Relaxed structures from a DFT study of Al on Ge's site next to N on O's site in GeO2 (P3121)

They can include metastable forms, forms that only their symmetry keeps from distorting, and reference structures, such as a clean host or a free molecule. Many lattices were held, and may come from another functional. Learned potentials proposed many of the starting structures, and made any amorphous part.

A supercell with the defect (1 Al, 41 Ge, 1 N and 83 O atoms, net moment 2 μB), relaxed in HSE06:
126
Lattice="-2.4936 4.3191 -11.3491 12.4682 -4.3191 0 -9.9746 -8.6383 0" pbc="T T T"
Ge -3.622 -6.261 -11.345
Ge -1.122 -1.966 -11.323
Ge 3.803 -1.95 -11.336
Al -3.347 2.521 -11.114
O 0.759 -4.755 -10.821
O -9.169 -4.732 -10.832
O -4.243 -4.716 -10.841
O -6.752 -0.408 -10.849
O -1.713 -0.434 -10.789
O 3.195 -0.413 -10.824
O 8.295 -0.343 -10.758
O 1.237 -7.367 -9.986
O -3.784 -7.308 -9.965
O -6.241 -3.002 -9.971
O -1.261 -3.047 -9.963
O 3.708 -3.02 -9.971
O -3.681 1.307 -9.954
O 1.215 1.315 -9.974
Ge -10.195 -4.346 -9.478
Ge -5.226 -4.317 -9.458
Ge 4.744 -4.32 -9.46
Ge 7.243 0.035 -9.456
Ge -0.232 -4.344 -9.449
Ge -2.727 -0.008 -9.429
Ge 2.222 0.007 -9.439
O 6.201 -1.277 -8.961
O -1.258 2.99 -8.968
O -6.26 -5.614 -8.939
O -1.257 -5.645 -8.932
O 3.722 -5.625 -8.939
O -3.73 -1.34 -8.926
O 1.209 -1.303 -8.92
O -9.235 -3.917 -8.087
O -4.236 -3.928 -8.077
O 0.757 -3.92 -8.076
O 5.747 -3.896 -8.103
O 3.23 0.421 -8.08
O -1.812 -8.209 -8.018
O -1.719 0.38 -8.049
Ge -6.117 -6.68 -7.568
Ge 3.851 -6.698 -7.572
Ge -3.613 -2.394 -7.551
Ge 1.362 -2.377 -7.556
Ge 6.361 -2.348 -7.601
Ge -1.124 1.938 -7.576
Ge -1.141 -6.686 -7.54
O -6.975 -2.613 -7.056
O 3.008 -2.601 -7.05
O 7.999 -2.577 -7.069
O 0.52 1.725 -7.056
O -4.48 -6.926 -7.046
O 0.502 -6.921 -7.029
O -1.986 -2.648 -6.991
O 0.517 -10.328 -6.218
O -6.966 -6.024 -6.192
O -1.986 -6 -6.177
O 3.006 -6.048 -6.193
O -4.481 -1.732 -6.191
O 0.512 -1.731 -6.178
O 5.516 -1.721 -6.209
Ge -8.606 -6.272 -5.677
Ge -3.626 -6.27 -5.679
Ge 1.367 -6.273 -5.664
Ge 6.342 -6.274 -5.685
Ge 3.877 -1.947 -5.688
Ge 8.846 -1.905 -5.706
Ge -1.125 -1.955 -5.646
O 3.238 -9.058 -5.152
O -1.737 -9.013 -5.157
O -4.261 -4.733 -5.169
O 5.725 -4.739 -5.164
O -1.743 -0.405 -5.158
O 3.276 -0.399 -5.177
O 0.772 -4.724 -5.139
O -8.738 -7.35 -4.313
O -3.761 -7.32 -4.294
O 1.224 -7.339 -4.292
O -6.274 -3.015 -4.304
O 3.737 -3.007 -4.311
O 8.707 -2.968 -4.328
O -1.236 -2.983 -4.233
Ge 2.24 -8.654 -3.783
Ge -2.733 -8.623 -3.78
Ge -5.267 -4.338 -3.81
Ge -0.2 -4.305 -3.759
Ge 4.749 -4.314 -3.784
Ge 9.72 -4.271 -3.814
Ge 2.273 -0.011 -3.806
O 1.225 -9.967 -3.268
O -6.271 -5.636 -3.26
O 3.714 -5.608 -3.256
O 8.659 -5.572 -3.332
O 1.288 -1.347 -3.309
O 6.224 -1.294 -3.263
O -1.243 -5.596 -3.245
O -6.723 -8.24 -2.421
O -1.742 -8.209 -2.408
O 3.233 -8.233 -2.415
O -4.253 -3.89 -2.448
O 0.748 -3.88 -2.364
O 5.771 -3.911 -2.43
O 10.69 -3.916 -2.41
Ge -3.767 -2.306 -1.964
Ge 1.355 -11.02 -1.881
Ge -6.116 -6.705 -1.889
Ge -1.117 -6.678 -1.882
Ge 3.842 -6.693 -1.898
Ge 6.374 -2.369 -1.899
Ge 1.44 -2.347 -1.882
O 2.999 -11.253 -1.38
O -4.471 -6.92 -1.376
O 0.515 -6.927 -1.352
O 5.485 -6.932 -1.379
O 3.098 -2.622 -1.413
O 8.019 -2.596 -1.387
N -2.045 -2.388 -1.219
O 7.922 -5.993 -0.554
O -4.429 -10.373 -0.503
O 0.513 -10.34 -0.518
O -6.972 -6.054 -0.521
O 3.011 -6.062 -0.506
O -1.989 -5.997 -0.532
O 0.652 -1.641 -0.538
Ge 3.856 -10.614 -0.003
Ge -3.622 -6.266 0
Ge 3.893 -1.96 -0.01
